HSE06 run on Li3NbS2Se2 (space group Cmm2), (100) biaxial strain, ε = +0.8% finished: computed E_g (direct) = 3.759 eV
PET-MAD-S 1.6 (machine-learned potential) run on titanium zinc gallium germanide Ti10Zn8GaGe (space group I4/mmm) finished: modulus of rigidity (Hill average) = 46.41 GPa, aggregate Young's modulus Y (VRH) = 121.9 GPa, elastic constant C11 = 151.2 GPa, elastic constant C12 = 65.10 GPa, elastic constant C13 = 100.1 GPa, elastic constant C33 = 156.4 GPa
r2SCAN run on Pt2NiCu9 (space group Cmmm) finished: E_form = -0.1 eV atom⁻¹
r2SCAN0 run on hafnium platinum sulfide HfPtS4 (space group P1), under 1.5 GPa pressure finished: computed E_g (direct) = 2.480 eV
r2SCAN run on Tl2TeO4 (space group I4/mmm) finished: elastic constant C13 = 30.68 GPa, elastic constant C33 = 35.68 GPa, elastic constant C44 = 5.27 GPa, Poisson's ratio (Voigt–Reuss–Hill average) = 0.296
HSE06 run on Ti-Mo-Al-Ni compound Ti2Mo8AlNi (space group P-1), under 9 GPa pressure finished: cell volume per atom = 15 A^3/atom
MN15 run on ordered Cd0.75Hg0.25S (space group R3m) finished: reflectance R at λ = 589 nm = 15.82 %, index of refraction at 589 nm = 2.321, imaginary refractive index (589 nm) = 0.000, index of refraction at 193 nm = 2.302, imaginary refractive index (193 nm) = 0.783
GAM run on InSbSe2 (space group P4/mmm) (remark: doubtful: the cell is unstable against strain in DFT) finished: bulk modulus B_0 = 39 GPa
TPSSh run on ZnN6 (space group C2), at 4 GPa finished: computed energy band gap = 3.8 eV
PBEsol+DMFT run on Zr-Hf-Co compound ZrHf4Co (space group P4/mmm), uniaxial [001] strain of +1.2% finished: long-time d-shell moment in the paramagnet (maximum over sites) = 0.432 μB, maximum short-time (τ = 0) d-shell moment = 1.473 μB, effective mass enhancement = 1.215
PBEsol0 run on FeGaI6 (space group Cm) finished: magnetization M = 0.6 μ_B/atom
HSE06 run on germanium(IV) sulfide (space group Ibam) finished: computed energy band gap = 3.0 eV [measured: GeS2 (amorphous): optical gap 3.2 eV (298 K, approximate)]